Calculations on electrons in the conduction band of GeSi7 (space group P-43m, #215) with HSE06 with spin–orbit coupling yield a largest ratio of power factor to scattering time at 300 K of 11 ×10¹⁰ W/(m K² s), a largest ratio of power factor to scattering time at 600 K of 40 ×10¹⁰ W/(m K² s) and a largest ratio of power factor to scattering time at 900 K of 81 ×10¹⁰ W/(m K² s).
With r2SCAN with spin–orbit coupling, we obtain for electrons in the conduction band of In3Co (space group P4_2/mnm, #136) (remark: The undoped crystal's own electrons and holes change the coefficient by 10 μV/K or more up to 10²¹ per cm³ at 300 K, up to 10²¹ at 600 K and up to 10²¹ at 900 K, and the second set's often at heavier doping and lower temperature too. Those values hang on the overlap, and on giving electrons and holes the same relaxation time) a largest ratio of power factor to scattering time at 300 K of 1.2 ×10¹⁰ W/(m K² s), a largest ratio of power factor to scattering time at 600 K of 9.9 ×10¹⁰ W/(m K² s) and a largest ratio of power factor to scattering time at 900 K of 28 ×10¹⁰ W/(m K² s).
With r2SCAN with spin–orbit coupling, we obtain for electrons in CsSmO2 (space group P63/mmc) a largest ratio of power factor to scattering time at 300 K of 11 ×10¹⁰ W/(m K² s), a largest ratio of power factor to scattering time at 600 K of 32 ×10¹⁰ W/(m K² s) and a largest ratio of power factor to scattering time at 900 K of 56 ×10¹⁰ W/(m K² s).
Calculations on electrons in Ca2GeS3 (space group Immm) with r2SCAN with spin–orbit coupling yield a largest ratio of power factor to scattering time at 300 K of 25 ×10¹⁰ W/(m K² s), a largest ratio of power factor to scattering time at 600 K of 60 ×10¹⁰ W/(m K² s) and a largest ratio of power factor to scattering time at 900 K of 100 ×10¹⁰ W/(m K² s).
With r2SCAN with spin–orbit coupling, we obtain for electrons in the conduction band of K4GeO4 (space group P-1, #2) a largest ratio of power factor to scattering time at 300 K of 2.8 ×10¹⁰ W/(m K² s), a largest ratio of power factor to scattering time at 600 K of 7.8 ×10¹⁰ W/(m K² s) and a largest ratio of power factor to scattering time at 900 K of 14 ×10¹⁰ W/(m K² s).
With r2SCAN with spin–orbit coupling, we obtain for electrons in the conduction band of HgTeO3 (space group P-1, #2) a largest ratio of power factor to scattering time at 300 K of 9.4 ×10¹⁰ W/(m K² s), a largest ratio of power factor to scattering time at 600 K of 20 ×10¹⁰ W/(m K² s) and a largest ratio of power factor to scattering time at 900 K of 26 ×10¹⁰ W/(m K² s).
Calculations on holes in Sn2HgMgP4 (space group I-4, #82) with r2SCAN with spin–orbit coupling (remark: The undoped crystal's own electrons and holes change the coefficient by 10 μV/K or more up to 10¹⁸ per cm³ at 900 K, and the second set's often at heavier doping and lower temperature too. Those values hang on the gap, and on giving electrons and holes the same relaxation time. r2SCAN usually makes a gap too narrow. HSE06 gives these bands a gap of 1.33 eV) yield a largest ratio of power factor to scattering time at 300 K of 16 ×10¹⁰ W/(m K² s), a largest ratio of power factor to scattering time at 600 K of 45 ×10¹⁰ W/(m K² s) and a largest ratio of power factor to scattering time at 900 K of 75 ×10¹⁰ W/(m K² s).
Calculations on electrons in the conduction band of InBiBa4O8 (space group Cmmm, #65) with r2SCAN with spin–orbit coupling yield a largest ratio of power factor to scattering time at 300 K of 3.0 ×10¹⁰ W/(m K² s), a largest ratio of power factor to scattering time at 600 K of 8.0 ×10¹⁰ W/(m K² s) and a largest ratio of power factor to scattering time at 900 K of 14 ×10¹⁰ W/(m K² s).